CdZnTe2 (P3m1), (11-20) surface, 6.8 Å film by PET-MAD-S 1.6 (machine-learned potential) → E_surf 0.28 J m⁻²